Formula & Space group & System & Theory & Remark & Result \\
\hline
Σ13 (510)[001] symmetric tilt grain boundary in diamond-cubic Ge & - & - & r2SCAN & not checked against measurements; may depend on the cell's size & work of separation to the crystal's plain, relaxed faces 1.92 J/m² \\
sapphire (aluminum oxide) & - & bromine incorporated on the oxygen sublattice, 1E20 defects/cc, defect charge +1, free-carrier scattering off & r²SCAN + T-matrix and Boltzmann transport & this method missed its lab check on dopants that give free carriers; the defect's scattering is probably a little low & lattice thermal conductivity at 300 K (perpendicular to c) 28.4 W/(m K); lattice thermal conductivity at 300 K (along c) 29.4 W/(m K) \\
Th3P4-type La$_{3}$Se$_{4}$ & - & r2SCAN lattice parameters and atomic positions & HSE06 + Boltzmann transport with a constant relaxation time & the same calculation in r2SCAN missed its lab check on Hall coefficients for a constant mean free path; without dispersion, so weakly bound layers or chains may lie too far apart & ordinary weak-field Hall coefficient at 295 K (negative if electron-like) -13.0 ×10⁻¹⁰ m³/C \\
amorphous 3:1:2 indium-gallium-zinc oxide & - & O atom (bonded to 4 Zn; 3.54 Å from the defect) at an O vacancy (charge +2; the missing O was bonded to 2 In and 2 Zn; nearest metals Zn at 1.9 Å, In at 2.2 Å, In at 2.3 Å, Zn at 2.5 Å and In at 3.6 Å) & r2SCAN & such values missed their lab check; a learned potential made the glass & quadrupole coupling C_Q of ¹⁷O -3.15 MHz; field-gradient asymmetry η 0.77 \\
elementary step H$_{2}$* → 2H* on Ru(0001) with an O precoverage of 11.8 × 10¹⁴ atoms/cm² & - & 1.02 nm² surface supercell & harmonic transition-state theory on optB88-vdW//rev-vdW-DF2 & the same calculation in rev-vdW-DF2 missed its lab check on clean surfaces' barriers; a stray imaginary mode, so a lower structure may lie near & log10 of the forward rate constant in s⁻¹ (200 °C) 6.0; log10 of the forward rate constant in s⁻¹ (300 °C) 6.6; log10 of the forward rate constant in s⁻¹ (400 °C) 7.1 \\
Si2N2O & Cmc21 & vacancy of Si, net spin 0 μB at charge -2 and 1 μB at charge -3, in a metastable form at charge -3 & DD-r²SCAN & a lower electronic state was found; the carrier changes its orbital on the way; one vibration describes it poorly; such barriers missed their lab check, and real ones can be far lower & Marcus capture barrier (electron capture at charge -2) 0.00 eV \\
the aqueous cleavage of the Si-Si bond of Si(SiH3)(OH)F-SiH3 (a cluster model of silicon) by OH⁻ & - & 3 further explicit waters, etchant at 1 mol/L, associative path & LC-ωPBE-D3(BJ)/SMD//B3LYP-D4 & this method missed its lab check; the change with temperature is unreliable & log10 of the Eyring rate per bond in s⁻¹ (80 °C, 1 mol/L of etchant) 6.2 \\
beta-Ga2O3 & C2/m & interstitial Ti, in the lowest form on its migration path & PBEsol & a rival form or path lies close; not checked against measurements & relaxation volume (charge +4, Fermi level at the valence band top) 14.2 Å³; relaxation volume (charge +4, Fermi level at the conduction band bottom) 43.5 Å³ \\
heavily lead-doped germanium (Fd-3m, 3.12% of sites substituted, 1.4×10²¹ cm⁻³) & - & r2SCAN cell size and shape kept as before doping, periodically spaced neutral dopants, local point group -43m & r2SCAN & not checked against measurements & mean nearest-neighbor distance of Pb 2.634 Å; displacement of Pb from the lattice site 0.00 Å; mean nearest-neighbor distance of the replaced atom in the undoped host 2.458 Å \\
H-passivated Si(110) (one H per top Si atom) in which 9.6 H/nm² have been swapped for Br & - & reaction H(surface) + HBr(g) → Br(surface) + H2(g), surface unit cell of 1.25 nm² & rev-vdW-DF2//r²SCAN+rVV10 & r2SCAN+rVV10 missed its lab check on metals; a rebuilt layer, which a real surface needn't reach & mean reaction energy (from zero up to this coverage) -0.63 eV; mean reaction energy (from 7.2 per nm² up to this coverage) -0.39 eV \\
Al(N(CH3)2)2(MeCp) adsorbed on Al/Sc-terminated Al3Sc(111) & - & - & rev-vdW-DF2 & - & shortest bond from adsorbate Al to surface Al 2.67 Å; shortest bond from adsorbate Al to surface Sc 3.00 Å; shortest bond from adsorbate N to surface Al 2.10 Å; shortest bond from adsorbate N to surface Sc 2.42 Å; longest C-C bond length within the adsorbate 1.49 Å; Al-C bond length within the adsorbate 2.08 Å \\
amorphous 1:1:4 indium-gallium-zinc oxide & - & O atom (bonded to 1 In, 1 Ga and 2 Zn; to 1 In, 1 Ga and 1 Zn without the defect; 2.77 Å from the defect) at an O vacancy holding two H (charge +2; as one H on metal and a hydroxyl; the missing O was bonded to 1 In and 3 Zn; nearest metals Zn at 1.9 Å, Zn at 2.0 Å, Zn at 2.4 Å, In at 2.6 Å and Ga at 3.1 Å) & r2SCAN & such values missed their lab check; a learned potential made the glass & quadrupole coupling C_Q of ¹⁷O -2.73 MHz; field-gradient asymmetry η 0.88 \\
clean copper (111) surface & - & ordered monolayer of the alkyne C8H6 (R-C≡CH → RCC* + ½ H2, R = phenyl), grafting density 5.21 molecules/nm², 2 per simulation cell & optB88-vdW on rev-vdW-DF2 geometries & not checked against measurements & reaction energy per molecule (from the uncoated surface and the gas, negative if favourable) -1.06 eV \\
β-silicon nitride & - & boron incorporated on the silicon sublattice paired with the nitrogen vacancy, charge +1, spin 1/2, on the N site with 3 Si at a mean 1.73 Å, about Cs symmetry, nucleus: N with 3 Si at 1.70 to 1.76 Å, 1.7 Å from the atom with the most spin, mean of 2 alike & HSE06 & this charge is never the stable one & net p spin on the atom (in its PAW sphere) 0.016 electrons \\
indium gallium zinc oxide & R3m & antimony incorporated on the indium sublattice, ordered cell, q = +2, no phonon-electron scattering, n$_{def}$ = 1e20 cm⁻³, isotropic average & r²SCAN + T-matrix and Boltzmann transport & this method missed its lab check on dopants that give free carriers; the real, disordered material conducts heat much less well & lattice thermal conductivity at 300 K (with only the defect's mass change) 24.7 W/(m K) \\
monoclinic (P21/c) HfO2 with Al on 12.5% of the cation sites, Ge on 6.25% of the cation sites and compensating vacancies on 3.12% of the O sites & - & stress-free, one quasi-random Hf26Al4Ge2O62 cell & r²SCAN+rVV10 & - & effective coordination number of O 3.1; mean bond length of O 2.053 Å \\
amorphous 1:2:1 indium-gallium-zinc oxide & - & O atom (bonded to 1 In and 2 Ga; 2.78 Å from the defect) at an O vacancy holding one H (charge -1; as H on metal; the missing O was bonded to 1 In, 2 Ga and 1 Zn; nearest metals Zn at 1.8 Å, In at 2.2 Å, Ga at 2.4 Å, Ga at 3.1 Å and Zn at 3.4 Å) & LAK on r²SCAN geometries & such values missed their lab check; a learned potential made the glass; it may ionize in a larger cell; metals trap two of the electrons, and in HSE06 such forms are almost never as stable as charge +1 & quadrupole coupling C_Q of ¹⁷O 5.08 MHz \\
Ir & Fm-3m & free-standing 0.95 nm thick (110) film, 7 atomic layers, 300 K, current along [1-10] & RPBE on rescaled r²SCAN geometries & not checked against measurements & ballistic conductance per width 20.4 G₀/nm; ballistic conductance per cross-sectional area 1.64 ×10¹⁵ S/m²; ratio to the bulk's ballistic conductance per area 0.823; ratio to the bulk's conductivity (at the same constant relaxation time) 0.560 \\
product complex of the gas-phase ligand exchange Rh(acac)3 + AlH3 → RhH(acac)2 + AlH2(acac) & - & singlet; acac: acetylacetonate & ωB97X-D3(BJ) & - & Al-O distance (bond that the reaction forms) 1.83 Å; Al-O Mayer bond order (bond that the reaction forms) 1.41 \\
the reaction Ta((CH3)3CN)(N(CH3)2)3(NH)* + H* → Ta((CH3)3CN)(N(CH3)2)2(NH)* + HN(CH3)2* on N-terminated ε-TaN(10-11) & - & - & harmonic transition-state theory on RPBE//rev-vdW-DF2 & a much lower path may exist & log10 of the forward rate constant in s⁻¹ (200 °C, per site at unit coverages) -13.0; log10 of the forward rate constant in s⁻¹ (300 °C, per site at unit coverages) -8.4; log10 of the forward rate constant in s⁻¹ (400 °C, per site at unit coverages) -5.1; log10 of the backward rate constant in s⁻¹ (300 °C, per site at unit coverages) -18.0 \\
amorphous SiO$_{2}$ with 4.1×10¹⁴ OH/cm² & - & reaction [C4H9O3P]H* + MoF6 → [C4H9O3P]MoF5* + HF at a full inhibitor layer of butylphosphonic acid (bound by BuPO3H2 + OH* → PC4H10O3* + H2O; 3.4 per nm²), 1.45 nm² slab cell, gas phase at 10 Pa & transition-state theory on optB88-vdW//r²SCAN+rVV10 & not checked against measurements; from a constrained structure, not a true saddle; one patch of a glass that a learned potential made; the products lie above the transition state; the slab has a lower form; the top may be a constrained point on the way into the layer; with estimated vibrations & Arrhenius activation energy of the reaction from the adsorbed state (400 °C) 0.94 eV; log10 of the rate constant of the reaction from the adsorbed state in s⁻¹ (400 °C) 6.2; log10 of the reaction probability per collision (400 °C) -4.5 \\
Ta_Mo defect at a depth of 2.3 Å in Mo/Si-terminated tetragonal MoSi$_{2}$(110) & - & - & r²SCAN+rVV10 on rescaled rev-vdW-DF2 geometries & the same calculation in rev-vdW-DF2 missed its lab check on pure metals & substitution energy (Ta taken from solid Ta, Mo returned to solid Mo) 0.48 eV; segregation energy (from the like site 4.6 Å deep, negative if this site is favored) -0.01 eV \\
unsupported 7-cation-layer (001) slab cleaved from ferroelectric o-HfO$_{2}$ (Pca21) & - & uncapped clean surfaces, c-axis polar, sides named for the polarization inherited from the bulk on cutting & r²SCAN+rVV10 & not checked against measurements; the film left that phase as it relaxed, and what it became depends on the search & mean cation Bader charge in cation layer 7 (counted from the polarization's positive face) 2.58 e \\
bare Cu(111) vs. methylated a-SiO$_{2}$ as a SiOCH model (2.8 nm⁻² Si-CH$_{3}$, 1.4 nm⁻² OH) & - & initial uptake of (ethylcyclopentadienyl)(pyrrolyl)ruthenium after the inhibitor bis(dimethylamino)dimethylsilane (100 Pa; a full layer wherever it stays), at 10 Pa precursor & transition-state theory on r²SCAN+rVV10 (no better than guessing on published processes) & this method missed its lab check on sticking probabilities; first steps on ideal surfaces, not a film's selectivity; one patch of a glass that a learned potential made; the limits are for a further step that takes 1 s or no time; the slab may have a lower form; this approach missed its lab check on selectivity; uptake on Cu(111) may be too high; uptake on SiOCH is rough & lower limit of log10 of the uptake rate on Cu(111) over that on SiOCH (250 °C) 11.0; upper limit of log10 of the uptake rate on Cu(111) over that on SiOCH (250 °C) 14.0 \\